First-principles data

Calculations on a Zn atom (bonded to 5 O; 3.72 Å from the defect) at an O vacancy holding one H (charge -1; as H on metal; the missing O was bonded to 2 In and 1 Ga; nearest metals In at 1.8 Å, Ga at 2.1 Å, In at 2.4 Å, In at 3.5 Å and Ga at 3.5 Å) in amorphous InGaZnO4 quenched at 270 K/ps with r²SCAN (remark: such values missed their lab check; a learned potential made the glass; it may ionize in a larger cell; metals trap two of the electrons, and in HSE06 such forms are almost never as stable as charge +1) yield a nuclear quadrupole coupling constant C_Q of ⁶⁷Zn of 16.1 MHz and an EFG asymmetry parameter η of 0.62.
With LAK + Boltzmann transport with a constant mean free path, we obtain for tetragonal SrRh2Ge2 (I4/mmm) (r2SCAN structure) (remark: the same calculation in r2SCAN missed its lab check; the mean Hall coefficient's sign depends on the scattering that is assumed) a low-field Hall coefficient R_0 for H ∥ a at T = 295 K of 2.92 ×10⁻¹⁰ m³/C, a normal Hall coefficient at 295 K in a weak magnetic field parallel to c (negative for n-type conduction) of -9.97 ×10⁻¹⁰ m³/C and a direction-averaged ordinary low-field Hall coefficient R_H at 295 K (negative for electrons) of -1.38 ×10⁻¹⁰ m³/C.
Calculations on strontium-doped monoclinic HfO2 (P21/c) with a dopant cation fraction of 6.25%, compensating oxygen vacancies at a site fraction of 3.12% and the dopants filling neighboring cation planes one by one along the polar phase's c direction (stress-free, Hf30Sr2O62 cell) with PBEsol yield a mean static dielectric constant at fixed strain of 18.0, a lowest eigenvalue of the clamped static dielectric tensor of 15.5, an intermediate principal component of the static permittivity tensor (clamped) of 18.4 and a highest principal component of the static clamped-strain permittivity of 20.1.
Calculations on a free-standing Hf0.5Zr0.5O2 slab (parent phase: monoclinic P21/c, orientation: (110), cation layers: 8) (Hf and Zr in alternate planes, 1×2 cell, bare) with one-shot HSE06 on r²SCAN+rVV10 orbitals and geometries (remark: this method missed its lab check; the k-mesh can miss a band edge) yield an ionisation energy I from bulk E_v at the face with higher E_vac of 6.89 eV and an ionisation energy I from bulk E_v at the face with lower E_vac of 6.84 eV.
Calculations on *CH3CNC → *CH2CNC + *H over Rh(111) with rev-vdW-DF2 yield a C–H distance in the transition state, breaking bond of 1.54 Å, a magnitude of the imaginary frequency at the transition state in the rigid-slab approximation of 840 cm^-1, a q_Bader(ads) at the TS of -0.51 e and an E_ZPE(TS) − E_ZPE(IS) of -0.14 eV.
With HSE06, we obtain for P on Se's site in wurtzite CdSe (P63mc) (with the pure elements as reservoirs) (remark: a lower state may be missing; not checked against measurements) a formation energy with the Fermi level at midgap of 2.24 eV, a thermodynamically stable charge state at E_F = E_VBM + E_g/2 of -1 e, a charge-state +3 formation energy (E_F at the VB maximum) of 1.94 eV, a charge-state +1 formation energy (E_F at the VB maximum) of 2.25 eV, a charge-state 0 formation energy (E_F at the VB maximum) of 2.57 eV and a charge-state -1 formation energy (E_F at the VB maximum) of 3.03 eV.
With harmonic transition-state theory on r²SCAN+rVV10//rev-vdW-DF2, we obtain for SiF2N(CH3)2* → SiFN(CH3)2* + F* on the Si-terminated CoSi2(111) surface (remark: the same calculation in rev-vdW-DF2 missed its lab check on barriers) a base-10 logarithm of the forward reaction rate constant in s⁻¹ at 200 °C of 2.7, a base-10 logarithm of the forward reaction rate constant in s⁻¹ at 300 °C of 4.5, a base-10 logarithm of the forward reaction rate constant in s⁻¹ at 400 °C of 5.8 and a 300 °C reverse rate constant per site at unit coverages, log10(k/s⁻¹) of 11.2.
Calculations on the gas-phase reaction Li(iPr-fmd) → Li + iPr-fmd (iPr-fmd: N,N'-diisopropylformamidinato) with ωB97M-V//PBE0-D3(BJ) (remark: not checked against measurements) yield a bond dissociation enthalpy (BDE) at 298 K of 385.6 kJ/mol, a Gibbs free energy change of the reaction at 298 K and 1 bar of 345 kJ/mol, a Gibbs free energy change of the reaction at 500 K and 1 bar of 317 kJ/mol and a Gibbs free energy change of the reaction at 700 K and 1 bar of 288 kJ/mol.
With rev-vdW-DF2, we obtain for Ti(N(CH3)2)2(NH) adsorbed on N/Ti-terminated TiN(100) a minimum adsorbate–surface Ti–N distance of 1.97 Å, a shortest bond from adsorbate Ti to surface Ti of 2.75 Å, a minimum adsorbate–surface N–Ti distance of 2.10 Å, a longest titanium-nitrogen bond length in the adsorbate of 2.07 Å and a longest carbon-nitrogen bond length in the adsorbate of 1.47 Å.
With r²SCAN+rVV10 on rescaled rev-vdW-DF2 geometries, we obtain for Br in place of one Al atom 4.2 Å below the Al/Ru-terminated RuAl(110) surface (remark: the same calculation in rev-vdW-DF2 missed its lab check on pure metals; the slab may have a lower magnetic state) a formation energy of substitutional Br on the Al site relative to HBr(g) − 1/2 H2(g) and Al(s) of 4.72 eV.
Calculations on gaseous OAc (name: the neutral radical of the acetato ligand) with PBE0-D3(BJ)//ωB97X-D3(BJ) (remark: this method's mean absolute error is over its lab check's limit) yield an adiabatic electron affinity E_ea of 3.02 eV.
With HSE06 on r²SCAN geometries, we obtain for an O atom (bonded to 2 In and 2 Zn at 1.99 to 2.18 Å) in amorphous In-Ga-Zn oxide (In:Ga:Zn = 5:1:3) (defect-free, quenched sample 1) (remark: such values missed their lab check; a learned potential made the glass) a ¹⁷O quadrupole coupling constant (C_Q) of -1.95 MHz.
Calculations on a Ga atom (bonded to 4 O; 3.73 Å from the defect) at an O vacancy holding one H (charge -1; as H on metal; the missing O was bonded to 2 Ga and 2 Zn; nearest metals Ga at 1.5 Å, Ga at 1.6 Å, Zn at 1.9 Å, Zn at 2.4 Å and Zn at 2.9 Å) in amorphous gallium-zinc oxide (1:1 Ga:Zn) with r²SCAN (remark: not checked against measurements; a learned potential made the glass; metals trap two of the electrons, and in HSE06 such forms are almost never as stable as charge +1; without the cell's charged background, about 0.2 eV higher per unit of positive charge; with the core hole its sign may differ) yield a Ga 1s XPS binding energy shift (initial-state approximation) referenced to the mean of all Ga sites in the defect-free film of -0.43 eV and an initial-state ΔBE(Ga 1s) vs. the same atom without the defect of -0.12 eV.
Calculations on the gas-phase reaction Y(EtCp)3 + HF → Y(EtCp)2F + EtCpH with ωB97M-V//PBE0-D3(BJ) (remark: not checked against measurements) yield a reaction enthalpy at 298 K of -47.4 kJ/mol, a Gibbs free energy change of the reaction at 298 K and 1 bar of -64 kJ/mol, a Gibbs free energy change of the reaction at 500 K and 1 bar of -75 kJ/mol and a Gibbs free energy change of the reaction at 700 K and 1 bar of -86 kJ/mol.
Calculations on a Si atom (bonded to 1 O at 1.70 Å and 2 Si at 2.38 to 2.39 Å; 0.0 Å from the defect's centre; 0.3 Å into the Si from the interface) at a Si dangling bond (backed by two Si and one O) (charge -1; 0.3 Å into the Si from the interface) in a stack of HfO2/Si(001) with r²SCAN ΔSCF on HSE06 geometries (remark: atoms' shifts narrowly missed their lab check; one small model of the interface; the frozen core made Si's shifts 12% too large in test molecules) yield a Si 2p chemical shift relative to the same atom in the absence of the defect of -1.44 eV.
With ωB97M-V/SMD//B3LYP-D4, we obtain for the aqueous oxidation of the Ge-Ge bond of GeH(GeH3)2-GeH3 (a cluster model of germanium) by H2O2 (3 further explicit waters, etchant at 1 mol/L, one-step oxidation) (remark: this method missed its lab check; B3LYP-D4 and ωB97M-V disagree, so the saddle may be misplaced; probably too high, as this functional overestimates saddles with a long O-O bond; ωB97M-V's barriers for Ge and SiGe are far above those from measured etch rates) a gas-phase ΔE_el part of the activation Gibbs energy at 25 °C of 78.2 kJ/mol, a ΔΔG‡_solv (continuum model, 25 °C) of 50.7 kJ/mol, a ΔZPE‡ at 25 °C of -2.4 kJ/mol, a thermal contribution to the activation enthalpy (excluding zero-point energy) at 25 °C of 1.4 kJ/mol and a ΔG‡ − ΔH‡ at 25 °C (entropic term, −TΔS‡) of 50.9 kJ/mol.
Calculations on [Ba(C6H4O2)(H2O)8](aq) (distorted bicapped square antiprismatic, singlet, ligand bound by 2 phenolic O; ligand, in any protonation state: catecholate) with ωB97M-V/SMD//B3LYP-D4 with no outer waters yield a highest Wiberg bond order from Ba to the ligand's phenolic O of 0.03 and a largest Ba–water Wiberg bond order of 0.04.
Calculations on an O atom (bonded to 2 In and 1 Zn at 1.94 to 2.14 Å) in amorphous InGaZnO_x (In/Ga/Zn molar ratio 2/1/1) (defect-free, quenched sample 4) with r²SCAN (remark: such values missed their lab check; a learned potential made the glass) yield a ¹⁷O quadrupole coupling constant (C_Q) of 5.32 MHz and an EFG asymmetry parameter η of 0.37.
Calculations on the reaction In (adatom) + Sb (top layer) → In (top layer) + Sb (adatom) (incorporation of an adatom) on clean Si(001)-2×1, with its top layer of Sb (2.36 nm² cell) with HSE06-D3(BJ)//r²SCAN+rVV10 (remark: includes a rearrangement of the surface; its k-points omit Γ, so the gap may be too wide) yield a calculated gap of the thin slab with its surface states (with In as an adatom) of 0.51 eV, a highest occupied level of the slab (with In as an adatom, relative to vacuum) of -4.22 eV and a lowest unoccupied level of the slab (with In as an adatom, relative to vacuum) of -3.72 eV.
With ωB97M-V/SMD//B3LYP-D4, we obtain for the oxidative attack of HOCl on the Ge–Si bond of the GeH2(SiH3)–SiH3 cluster model of SiGe in water (3 further explicit waters, etchant at 1 mol/L, one-step oxidation) (remark: this method missed its lab check; ωB97M-V's barriers for Ge and SiGe are far above those from measured etch rates) a Gibbs energy of activation at 25 °C taken as the largest increase from the reactants or any preceding minimum of 103.0 kJ/mol, a log10 k (Eyring, per bond, k in s⁻¹, 25 °C, 1 M etchant) of -5.3 and a log10 k_Eyring (second order, per bond, k in L mol⁻¹ s⁻¹, dilute limit, 25 °C) of -5.3.
With RPBE//rev-vdW-DF2, we obtain for the orthorhombic IrSi(011) surface (Pnma) (outer planes as cut: Si2/Ir2/Ir2/Si2 at depths of 0.0/0.8/1.1/1.8 Å, axes: 5.6 × 3.3 × 6.3 Å) (remark: not checked against measurements) a surface formation energy of 1.38 J/m^2.
Calculations on the reaction [C4H9S]* + Hf(OiPr)4 → OiPr* + [C4H9S]Hf(OiPr)3 (Hf(OiPr)4 = tetraisopropoxohafnium) at a full inhibitor layer of butanethiol (bound by BuSH → C4H9S* + ½ H2; 5.7 per nm²) on bare (0001) face of ruthenium (1.57 nm² cell) with rev-vdW-DF2//r²SCAN+rVV10 (remark: not checked against measurements; a structure isn't fully relaxed; a surface atom is drawn up, over an unknown barrier; an inhibitor lifts off the surface, over an unknown barrier; from a constrained structure, not a true saddle) yield a ΔE‡ relative to the separated reactants of 6.54 eV and an activation energy from the adsorbed state of 7.26 eV.
Calculations on an isolated neutral Cu–Pb atom pair (lowest electronic state found, spin-unrestricted) with scalar-relativistic r²SCAN (remark: spin-contaminated, so the true ground state's may differ) yield a net number of unpaired electrons at 0.35 Å of 3.
With transition-state theory on CCSD(T)//PBE0-D3(BJ) with Lindemann falloff, we obtain for the gas-phase reaction Hdmap → CH3CHCHN(CH3)CH3 + H2O (Hdmap: 1-dimethylamino-2-propanol) (remark: the same calculation in ωB97M-V missed its lab check on main-group rates) a base-10 logarithm of the reaction rate constant in s⁻¹ at 300 °C in N2 at 100 Pa of -12.3.
Calculations on the reaction HfCpCl3 → Hf(C5H5)Cl2* + Cl* (HfCpCl3 = trichloro(cyclopentadienyl)hafnium) at a full inhibitor layer of acetylacetone (enol) (bound by Hacac → C5H7O2* + ½ H2; 2.7 per nm²), less one molecule per cell, on bare (111) face of copper (1.48 nm² cell) with r²SCAN+rVV10 (remark: not checked against measurements; the inhibitors move aside, over an unknown barrier) yield a ΔE‡ relative to the separated reactants of -1.06 eV, an activation energy from the adsorbed state of 0.06 eV, a change in transition-state energy on inhibition, inhibited minus uninhibited, most favourable site on each surface of 0.03 eV and a reaction energy from the separated reactants to the adsorbed products of -1.24 eV.
With ωB97M-V//ωB97X-D3(BJ), we obtain for the gas-phase dissociative electron attachment e⁻ + TiCpCl → TiCp⁻ + Cl (remark: not checked against measurements; a ground state's spin is unsure) a thermochemical threshold E_th(0 K) of 5.00 eV.
Calculations on yttrium-doped wurtzite GaN (8.33% of cation sites) ((0001) film at 0% biaxial strain, one quasi-random Ga44Y4N48 cell) with r²SCAN+rVV10 (remark: not checked against measurements) yield a longitudinal sound velocity v_33^D of 7.57 km/s.
Calculations on nitrogen substituting for oxygen in amorphous indium gallium zinc oxide (In:Ga:Zn = 5:1:6) (at an O site originally bonded to Ga at 1.84 Å, In at 2.06 Å, In at 2.16 Å) with r²SCAN (remark: a learned potential made the glass; not checked against measurements, and a related check on crystals missed; the RPA puts such levels lower in energy; one site in one model) yield a (-1/+1) transition level below the conduction band of 0.69 eV.
With r²SCAN, we obtain for orthorhombic MoPt (Pmma) (remark: not checked against measurements) a total Fermi surface area, summed over both spins of 30.9 Å⁻², an average Fermi velocity of 5.51 ×10⁵ m/s and a density of states at the Fermi level of 0.681 states/(eV atom).
Calculations on the reaction [Bi(H2O)8]³⁺ + SO4²⁻ ⇌ [Bi(SO4)(H2O)6]⁺ + 2 H2O in aqueous solution (ligand, in any protonation state: sulfate) with ωB97M-V/SMD//B3LYP-D4 with 12 explicit outer waters (remark: this method missed its lab check; the method's mean absolute error on like measurements is 1.8 log units) yield a log10 of the complex formation constant at 25 °C of 5.5 and a standard Gibbs free energy of reaction at 25 °C of -31.4 kJ/mol.
Calculations on the Hf-site vacancy at the Hf/Si-terminated surface of the FeB-type HfSi(110) slab (ideal cut) with r²SCAN + transition-state theory with r²SCAN vibrations (remark: this method missed its lab check on pure metals' adatoms; a lower path may exist; another, rearranged cut of this plane is lower; this ideal face wouldn't be stable in equilibrium) yield a log10[D_d (cm²/s)] across [001] at T = 300 °C of -39.3.
Calculations on the (Vac_O–Vac_O) defect complex in β-Ga2O3 (C2/m) (on the O site with 3 Ga neighbours at a mean 1.91 Å and the O site with 3 Ga neighbours at a mean 1.87 Å, net spin 1 μB at charge +1 and 0 μB at charge 0, in a metastable form at charge 0) with HSE06 (remark: one charge is never the lowest (negative U); such energies were too low in their lab check) yield a vertical defect-to-conduction-band transition energy, initial charge 0 of 2.08 eV.